First-principles data

DFT (LDA) gives AlSF (space group Amm2) a theoretical VBM–CBM gap of 2.5 eV.

DFT-r2SCAN predicts that RuMn2Al3 (space group P4/mmm) has a theoretical VBM–CBM gap of 0.0 eV.

DFT-PBEsol predicts that CuSnF6 (space group P-31c) has a theoretical VBM–CBM gap of 0.0 eV.

DFT-HSE06 gives ordered CrBr3.5Cl0.5 (space group Cm) a theoretical VBM–CBM gap of 1.4 eV.

PBEsol+SOC predicts that TaRuCoGa (space group F-43m) (+2% biaxial strain in the (111) plane, other dimensions held) has a theoretical VBM–CBM gap of 0.0 eV.

DFT-HSE06 predicts that Ti6CoCu (space group I4/mmm) has a theoretical VBM–CBM gap of 0.0 eV.

DFT-PBEsol gives HgGe2SnS4 (space group Cmmm) a theoretical VBM–CBM gap of 0.0 eV.

PBEsol+DMFT gives TiZnIn (space group P63/mmc) a theoretical VBM–CBM gap of 0.0 eV.

WC predicts that W2CoPt (space group Pmmm) (lattice fixed to that of W2IrPt) has a theoretical VBM–CBM gap of 0.0 eV.

optB88-vdW predicts that C6H4BrNO3 (space group P2_1/c) has a theoretical VBM–CBM gap of 1.7 eV.

revM06 predicts that pyrochlore indium disilicate ((001) biaxial strain, ε = -1%) has a theoretical VBM–CBM gap of 6.0 eV.

DFT-HSE06 predicts that Au5Al (space group P4/mmm) (+1.6% biaxial strain in (001), no Poisson relaxation) (remark: doubtful: it relaxed to a cell whose proportions differ from the given one's by over 8%) has a theoretical VBM–CBM gap of 0.0 eV.

DFT-PBEsol predicts that Hf2CSe MAX phase (+2.4% biaxial strain in (0001), no Poisson relaxation) has a theoretical VBM–CBM gap of 0.0 eV.

DFT-HSE06 gives I (space group I4/mmm) a theoretical VBM–CBM gap of 0.0 eV. Measurements on I (Cmce) find a band gap of 1.24 eV.

DFT-HSE06 gives Mg6Zn3HgS2Te8 (space group Cm) a theoretical VBM–CBM gap of 1.4 eV.

r2SCAN+SOC gives Co7Pb (space group I4/mmm) a theoretical VBM–CBM gap of 0.0 eV.